compound; case; method; remark; quadrupole coupling C_Q of ⁶⁷Zn [MHz]; field-gradient asymmetry η
amorphous InGaZnO4; "Zn atom (neighbours O at 1.92, 1.94, 2.01 and 2.04 Å; nearest metal Ga at 3.24 Å; 2.35 Å from the defect) at an O vacancy (charge +2; the missing O was bonded to 1 In, 1 Ga and 2 Zn; nearest metals Zn at 2.2 Å, Zn at 2.4 Å, In at 2.4 Å, Ga at 3.0 Å and In at 3.6 Å)"; LAK on r2SCAN geometries; "such values missed their lab check; a learned potential made the glass; includes a lasting rearrangement of the glass"; 31.5; 0.27